ωB97M-V/SMD//B3LYP-D4 gives OH⁻-induced splitting of TaO(OH)2-OTaO(OH)2 (Ta2O5 model cluster) at its Ta–O bond under aqueous conditions (microsolvated by 3 additional H2O, c(etchant) = 1 mol/L, bond hydrolysis) (remark: this method missed its lab check; the metal has fewer neighbors than in many solids, so may react far more easily than its film; the metal may hold too few waters; ωB97M-V's barriers on metals are below measured ones; forms with a further bridge, which can be much lower, were left out) a Gibbs energy barrier at 25 °C (largest rise from the reactants or any minimum reached first) of 52.5 kJ/mol and a log10 of the Eyring rate per bond in s⁻¹ (25 °C, 1 mol/L of etchant) of 3.6.